DFT results

Q: What does DFT (r2SCAN) give for an O atom (bonded to 2 Ga and 1 Zn; 2.51 Å from the defect) at an O vacancy holding one H (charge -1; as H on metal; the missing O was bonded to 2 Ga and 2 Zn; nearest metals Zn at 2.0 Å, Ga at 2.0 Å, Zn at 2.0 Å, Ga at 2.4 Å and Zn at 3.3 Å) in amorphous InGaZnO4 (a-InGaZnO4) (remark: such values missed their lab check; a learned potential made the glass; metals trap two of the electrons, and in HSE06 such forms are almost never as stable as charge +1)?
A: The electric quadrupole coupling constant C_Q of the O-17 nucleus is 3.15 MHz and the electric-field-gradient (EFG) asymmetry η is 0.86.